formula; case; functional; remark; quadrupole coupling C_Q of ¹⁷O [MHz]; field-gradient asymmetry η
amorphous In-Ga-Zn-O (In:Ga:Zn = 1:4:1); "O atom (bonded to 2 Ga and 1 Zn; 3.47 Å from the defect) at interstitial H (charge +1; as a hydroxyl; nearest metals Zn at 2.4 Å, In at 2.7 Å, In at 2.8 Å, Zn at 2.9 Å and Ga at 3.2 Å)"; r2SCAN meta-GGA; "such values missed their lab check; a learned potential made the glass"; 5.04; 0.33